First-principles data

Compound  Space group  Method  Density [g/cc]  Mean NN distance [Å]  Cell parameter a [Å]  Lattice parameter c [Å]  Mean distance between the chromium site and the 8 closest atoms [Å]
Zr8Cr  I4/mmm, #139  r²SCAN  6.625  2.926  10.87  3.314  2.819